Calculated properties

Tl2SbBi [Ima2]
functional: DFT-PBEsol
density of states within about 0.4 eV of the Fermi level: 0.213 states/eV per atom
energy relative to the P-4m2 order: 0.261 meV/atom

PdSe2 [Pa-3], at 6 GPa
functional: DFT-PBEsol
density of states within about 0.4 eV of the Fermi level: 0.545 states/eV per atom

AgBa2Fe2N3 [Cc]
functional: DFT-PBEsol
density of states within about 0.4 eV of the Fermi level: 0.466 states/eV per atom
largest spin moment on one atom: 1.775 μB

Ga7N2As3Sb2 [R3m], at p = 0.5 GPa
functional: DFT-PBEsol
density of states within about 0.4 eV of the Fermi level: 0.160 states/eV per atom

Ge4Si5C3 [P3m1], +0.8% (0001) biaxial strain
functional: DFT-PBEsol
density of states within about 0.4 eV of the Fermi level: 0.148 states/eV per atom
energy relative to the unstrained cell: 1.001 meV/atom
mean in-plane stress, positive in tension: 1.440 GPa

La3CdO4 [Pm-3m]
functional: DFT (r2SCAN)
density of states within about 0.4 eV of the Fermi level: 0.366 states/eV per atom
shear modulus (Hill average): 41.04 GPa
Young's modulus (Hill average): 110.5 GPa
Poisson's ratio (Hill average): 0.346
longitudinal speed of sound in a polycrystal: 4.880 km/s
transverse speed of sound in a polycrystal: 2.368 km/s

ZrSn3Se6Te2 [P3m1], in the unit cell of ZrPt3Se6Te2
functional: MS-PBEl
density of states within about 0.4 eV of the Fermi level: 0.256 states/eV per atom

Mo2NbSnS8 [Amm2], uniaxially strained by -2.4% along [001], zero transverse strain
functional: HSE06+D3(BJ)
density of states within about 0.4 eV of the Fermi level: 0.241 states/eV per atom
energy relative to the unstrained cell: 5.632 meV/atom
uniaxial stress, positive in tension: -4.319 GPa

AgAu4PdSn2 [Pm], Pm order with 56% unlike pairs
functional: DFT-PBEsol
density of states within about 0.4 eV of the Fermi level: 0.336 states/eV per atom
energy relative to the Pmm2 order: 1.804 meV/atom

Co2AgCu [P4mm]
functional: DFT (r2SCAN)
density of states within about 0.4 eV of the Fermi level: 0.602 states/eV per atom
spin polarisation near the Fermi level: -53.06 %
largest spin moment on one atom: 1.957 μB

MnAl12 [Im-3], under uniaxial strain of +0.75% in the [111] direction
functional: MS-PBEl
density of states within about 0.4 eV of the Fermi level: 0.272 states/eV per atom

Rh2Pt4In7Sn [Pm]
functional: MS-B86bl
density of states within about 0.4 eV of the Fermi level: 0.485 states/eV per atom